titanium tin oxide TiSn3O8 [Immm]
functional: HSE06, of the electrons alone, at long wavelengths
birefringence: 0.153
n: 2.079